When an O atom (bonded to 1 In, 1 Ga and 1 Zn; 3.67 Å from the defect) at interstitial H (charge +1; as a hydroxyl; nearest metals In at 2.6 Å, In at 2.6 Å, In at 2.9 Å, Ga at 3.1 Å and In at 3.1 Å) in low-density non-crystalline InGaZnO₄ (mass density 5.24 g/cm³) is calculated with r²SCAN (remark: such values missed their lab check; a learned potential made the glass), the oxygen-17 quadrupolar coupling C_Q is 4.34 MHz and the electric field gradient asymmetry parameter is 0.40.